First-principles data

formula; space group; system; theory; result
LiLaAg2P2; -; (10-10) film, about 15 Å thick (on the ordered crystal's own axes), with In for the outermost Ag; AM05; DOS within ~0.2 eV of EF 0.219 states/eV per atom
WMo3P6As2; Cm, monoclinic; -; HSE06; average volume per atom 15.0 Å³/atom
BeZn2S3; Imm2, orthorhombic; -; HSE06; calculated energy band gap 4.05 eV
MgZrTa2O8; P2, monoclinic; -; r2SCAN; "lattice parameter along the a axis 4.802 Å; unit-cell edge length b 5.702 Å; unit-cell edge length c 5.097 Å"